DFT results

CaLaIn4 (F-43m) by MACE-MPA-0 (machine-learned potential) → arithmetic mean of the Voigt and Reuss shear moduli 19.98 GPa, VRH Young's modulus 51.06 GPa, C11 63.34 GPa, C12 25.72 GPa, C44 20.80 GPa, Poisson's ratio (Voigt–Reuss–Hill average) 0.278
USiS (P4/nmm, tetragonal) by MACE-MPA-0 (machine-learned potential) → arithmetic mean of the Voigt and Reuss shear moduli 66.16 GPa, VRH Young's modulus 155.1 GPa, C11 210.2 GPa, C12 116.2 GPa, C13 23.34 GPa, C33 83.95 GPa
In2Ga3P4Sb (R3m, rhombohedral) by PET-MAD-S 1.6 (machine-learned potential) → arithmetic mean of the Voigt and Reuss shear moduli 35.37 GPa, VRH Young's modulus 89.79 GPa, C11 115.0 GPa, C12 41.05 GPa, C13 34.56 GPa, C33 133.9 GPa
C6N4 (P21/c) by r²SCAN+D3(BJ) → arithmetic mean of the Voigt and Reuss shear moduli 5.14 GPa, VRH Young's modulus 13.05 GPa, Poisson's ratio (Voigt–Reuss–Hill average) 0.270
In5N2P3 (Imm2, orthorhombic) by PET-OMat-S (machine-learned potential) → arithmetic mean of the Voigt and Reuss shear moduli 35.40 GPa, VRH Young's modulus 91.28 GPa, Poisson's ratio (Voigt–Reuss–Hill average) 0.289, Vickers hardness (empirical model) 5.345 GPa, polycrystalline P-wave velocity 4.742 km/s, transverse wave speed cT in a polycrystalline solid 2.581 km/s
HfZr2In (P4/mmm) by PET-OMat-S (machine-learned potential) → arithmetic mean of the Voigt and Reuss shear moduli 50.27 GPa, VRH Young's modulus 127.7 GPa, C11 139.9 GPa, C12 69.77 GPa, C13 69.26 GPa, C33 137.8 GPa
MgCu2SiSe4 (I-42m) by PET-OMAD-S (machine-learned potential) → arithmetic mean of the Voigt and Reuss shear moduli 22.35 GPa, VRH Young's modulus 60.17 GPa, C11 86.20 GPa, C12 57.32 GPa, C13 55.88 GPa, C33 76.70 GPa
Zr3W2 (I4/mmm, tetragonal) by PET-MAD-S 1.6 (machine-learned potential) → arithmetic mean of the Voigt and Reuss shear moduli 15.31 GPa, VRH Young's modulus 43.59 GPa, C11 113.3 GPa, C12 104.4 GPa, C13 73.31 GPa, C33 131.4 GPa
CoNi12Cu3 (P4/mmm, tetragonal) by EAM (force field) → arithmetic mean of the Voigt and Reuss shear moduli 81.45 GPa, VRH Young's modulus 210.8 GPa, C11 233.3 GPa, C12 139.9 GPa, C13 140.0 GPa, C33 232.6 GPa
Ti5Cu3Pt2 (P3m1, trigonal) by PET-OMat-S (machine-learned potential) → arithmetic mean of the Voigt and Reuss shear moduli 30.09 GPa, VRH Young's modulus 83.73 GPa, C11 150.6 GPa, C12 115.0 GPa, C13 100.8 GPa, C33 237.7 GPa
Hg4S2SeTe (I-42m) by Stillinger-Weber (force field) → arithmetic mean of the Voigt and Reuss shear moduli 19.58 GPa, VRH Young's modulus 52.63 GPa, C11 76.08 GPa, C12 46.57 GPa, C13 46.61 GPa, C33 75.21 GPa
CsRbLaRuO6 (F-43m, cubic) by MACE-MPA-0 (machine-learned potential) → arithmetic mean of the Voigt and Reuss shear moduli 39.84 GPa, VRH Young's modulus 104.7 GPa, C11 163.4 GPa, C12 58.67 GPa, C44 33.14 GPa, Poisson's ratio (Voigt–Reuss–Hill average) 0.314
Ca2TiBiO6 (R3, rhombohedral) by MACE-MPA-0 (machine-learned potential) → arithmetic mean of the Voigt and Reuss shear moduli 38.45 GPa, VRH Young's modulus 101.7 GPa, C11 194.0 GPa, C12 92.00 GPa, C13 58.44 GPa, C33 108.4 GPa
HfFe6Ge4Si2 (P6/mmm, hexagonal) by PET-OMat-S (machine-learned potential) → arithmetic mean of the Voigt and Reuss shear moduli 74.09 GPa, VRH Young's modulus 188.5 GPa, Poisson's ratio (Voigt–Reuss–Hill average) 0.272, polycrystalline P-wave velocity 5.305 km/s, transverse wave speed cT in a polycrystalline solid 2.969 km/s, ΘD (elastic) 417.7 K
KHg2F5 (Immm) by DFT-PBEsol → arithmetic mean of the Voigt and Reuss shear moduli 16.45 GPa, VRH Young's modulus 44.60 GPa, Poisson's ratio (Voigt–Reuss–Hill average) 0.355, polycrystalline P-wave velocity 3.186 km/s, transverse wave speed cT in a polycrystalline solid 1.508 km/s
Cd4HfSiO8 (P2/m, monoclinic) by MACE-MPA-0 (machine-learned potential) → arithmetic mean of the Voigt and Reuss shear moduli 46.58 GPa, VRH Young's modulus 125.7 GPa, Poisson's ratio (Voigt–Reuss–Hill average) 0.349, polycrystalline P-wave velocity 5.185 km/s, transverse wave speed cT in a polycrystalline solid 2.498 km/s, ΘD (elastic) 360.6 K
Sr2LiAl7 (P-4m2, tetragonal) by DFT-PBEsol → arithmetic mean of the Voigt and Reuss shear moduli 34.90 GPa, VRH Young's modulus 85.48 GPa, C11 86.56 GPa, C12 30.96 GPa, C13 31.78 GPa, C33 105.5 GPa
Cd5BeS3Te3 (Cm, monoclinic) by MACE-MPA-0 (machine-learned potential) → arithmetic mean of the Voigt and Reuss shear moduli 15.14 GPa, VRH Young's modulus 40.59 GPa, Poisson's ratio (Voigt–Reuss–Hill average) 0.341, polycrystalline P-wave velocity 3.502 km/s, transverse wave speed cT in a polycrystalline solid 1.722 km/s, ΘD (elastic) 188.5 K
Lu8Fe2InGa5 (I4/mmm, tetragonal) by PET-OMat-S (machine-learned potential) → arithmetic mean of the Voigt and Reuss shear moduli 37.87 GPa, VRH Young's modulus 96.60 GPa, C11 129.3 GPa, C12 35.91 GPa, C13 55.52 GPa, C33 94.92 GPa
Cd2Hg2SSe3 (P3m1, trigonal) by Stillinger-Weber (force field) → arithmetic mean of the Voigt and Reuss shear moduli 26.17 GPa, VRH Young's modulus 67.90 GPa, C11 93.45 GPa, C12 39.80 GPa, C13 35.12 GPa, C33 95.93 GPa
CaTl2Bi2 (Cmcm, orthorhombic) by PET-MAD-S 1.6 (machine-learned potential) (remark: doubtful: it relaxed to a cell whose proportions differ from the given one's by over 8%) → arithmetic mean of the Voigt and Reuss shear moduli 11.22 GPa, VRH Young's modulus 29.75 GPa, energy relative to the P63/mmc phase -82.23 meV/atom, Poisson's ratio (Voigt–Reuss–Hill average) 0.326, polycrystalline P-wave velocity 2.180 km/s, transverse wave speed cT in a polycrystalline solid 1.107 km/s
Ag2CdTiSSe3 (Amm2, orthorhombic) by MACE-MPA-0 (machine-learned potential) → arithmetic mean of the Voigt and Reuss shear moduli 9.16 GPa, VRH Young's modulus 25.23 GPa, Poisson's ratio (Voigt–Reuss–Hill average) 0.378, polycrystalline P-wave velocity 3.065 km/s, transverse wave speed cT in a polycrystalline solid 1.359 km/s, ΘD (elastic) 152.2 K
BaPtZn3 (Pm-3m) by MACE-MPA-0 (machine-learned potential) → arithmetic mean of the Voigt and Reuss shear moduli 28.01 GPa, VRH Young's modulus 73.12 GPa, C11 158.2 GPa, C12 14.77 GPa, C44 13.11 GPa, Poisson's ratio (Voigt–Reuss–Hill average) 0.305
Co2Fe5Ni5 (C2/m, monoclinic) by SevenNet-0 (machine-learned potential) → arithmetic mean of the Voigt and Reuss shear moduli 49.32 GPa, VRH Young's modulus 132.7 GPa, Poisson's ratio (Voigt–Reuss–Hill average) 0.346, polycrystalline P-wave velocity 4.957 km/s, transverse wave speed cT in a polycrystalline solid 2.408 km/s, ΘD (elastic) 359.7 K
Co3GaC (Pm-3m, cubic) by DFT (r2SCAN) → arithmetic mean of the Voigt and Reuss shear moduli 111.4 GPa, VRH Young's modulus 291.3 GPa, C11 467.0 GPa, C12 144.5 GPa, C44 86.68 GPa, Poisson's ratio (Voigt–Reuss–Hill average) 0.307
Rb2MnBr4 (I4/mmm, tetragonal) by DFT (r2SCAN) (remark: not the ground state) → arithmetic mean of the Voigt and Reuss shear moduli 8.25 GPa, VRH Young's modulus 21.66 GPa, C11 35.98 GPa, C12 8.80 GPa, C13 12.02 GPa, C33 36.31 GPa
Ru2Ni (Cmcm, orthorhombic) by MACE-MPA-0 (machine-learned potential) → arithmetic mean of the Voigt and Reuss shear moduli 135.8 GPa, VRH Young's modulus 349.3 GPa, Poisson's ratio (Voigt–Reuss–Hill average) 0.286, polycrystalline P-wave velocity 6.408 km/s, transverse wave speed cT in a polycrystalline solid 3.506 km/s, ΘD (elastic) 494.1 K
CaBNO5 (P3121, trigonal) by SevenNet-l3i5 (machine-learned potential) → arithmetic mean of the Voigt and Reuss shear moduli 48.98 GPa, VRH Young's modulus 126.7 GPa, C11 181.4 GPa, C12 73.39 GPa, C13 53.80 GPa, C33 197.1 GPa
LiIn2S3I (Cm) by PET-OMAD-S (machine-learned potential) → arithmetic mean of the Voigt and Reuss shear moduli 12.76 GPa, VRH Young's modulus 32.60 GPa, Poisson's ratio (Voigt–Reuss–Hill average) 0.277, polycrystalline P-wave velocity 3.173 km/s, transverse wave speed cT in a polycrystalline solid 1.762 km/s, ΘD (elastic) 195.9 K
PbHg2S2Se (Cmc21) by PET-OMat-S (machine-learned potential) → arithmetic mean of the Voigt and Reuss shear moduli 6.53 GPa, VRH Young's modulus 18.54 GPa, Poisson's ratio (Voigt–Reuss–Hill average) 0.421, polycrystalline P-wave velocity 2.655 km/s, transverse wave speed cT in a polycrystalline solid 0.983 km/s, ΘD (elastic) 106.0 K
Sr6CSeCl6 (P4/mmm), on the lattice of Sr6CTeCl6 by DFT (r2SCAN) → arithmetic mean of the Voigt and Reuss shear moduli 19.78 GPa, VRH Young's modulus 48.11 GPa, C11 65.01 GPa, C12 8.13 GPa, C13 9.24 GPa, C33 71.54 GPa
CsMgIrCl6 (P312, trigonal) by DFT (r2SCAN) → arithmetic mean of the Voigt and Reuss shear moduli 9.19 GPa, VRH Young's modulus 24.00 GPa, C11 41.37 GPa, C12 15.44 GPa, C13 12.24 GPa